First-principles data

According to DFT-PBEsol, Cd$_{4}$PbTe$_{2}$Se$_{3}$ [Cm] (remark: doubtful: the cell and its end members may not have kept one structure) has a mixing enthalpy with respect to Imm2 PbCd$_{4}$Te$_{5}$ and Imm2 PbCd$_{4}$Se$_{5}$ of -2.095 meV atom⁻¹.

At the DFT-r2SCAN level, Mo$_{7}$Nb [I4/mmm] shows a ρ$_{ab}$ (phonon-limited, 300 K) of 5.379 micro-ohm cm, a c-axis ρ$_{e}$-ph at 300 K of 5.537 micro-ohm cm, a λ$_{ep}$ of 0.336 and an electronic mean free path ℓ at 300 K of 14.86 nm.